When Tl2Ca2Pb2Mg3Ge4S16 (I-42d) is calculated with r2SCAN, the lattice thermal conductivity in its best direction at 300 K by the Boltzmann equation in r2SCAN is 0.51 W/(m K).